Calculations on a copper interstitial defect (Cu_i) in cubic Zn4SeS3 (space group P-43m, No. 215) (chemically ordered alloy) with DD-RSH-CAM yield a nearest-neighbor Cu-S distance (charge state +2) of 2.28 Å and a nearest-neighbor Cu-S distance (charge state +1) of 2.35 Å.
With harmonic transition-state theory on optB88-vdW//rev-vdW-DF2, we obtain for the reaction Ru(cod)(CO)3* → Ru(CO)3* + cod* on Ru(0001) precovered with 10.1 H per nm² (1.59 nm² cell, cod: 1,5-cyclooctadiene) (remark: the same calculation in rev-vdW-DF2 missed its lab check on clean surfaces' barriers; the search may have missed a lower arrangement of the layer; only an estimate, as no saddle converged; may be too fast, as any rise to the separated fragments isn't counted) a log10 of the reactive sticking coefficient at 300 °C, neglecting site blocking by the layer of -0.2.
Calculations on the reaction Zr* + 4 F* + 3 iPrOH(g) → ZrF(OiPr)3(g) + 3 HF(g) at the added Zr atom (originally bonded to 6 F) on β-ZrF4(100) with one additional formula unit of ZrF4 (1.54 nm² surface cell) with rev-vdW-DF2//r2SCAN+rVV10 (remark: r2SCAN+rVV10 missed its lab check on which materials etch) yield a ΔE_rxn per atom removed (overall reaction) of 2.51 eV.
Calculations on N on O's site next to S on O's site in wurtzite ZnO (space group P63mc) (charge +2, spin 1/2, about C1 symmetry, nucleus: S with 1 N at 1.67 Å and 3 Zn at 2.33 to 2.38 Å, part of the defect, 1.67 Å from the atom with the most spin) with PBEsol on HSE06 geometries (remark: the isotropic part lacks core polarization) yield an A_iso(³³S) of 7.11 MHz and a uniaxial hyperfine constant (A∥ − a)/2 of sulfur-33 of 32.2 MHz.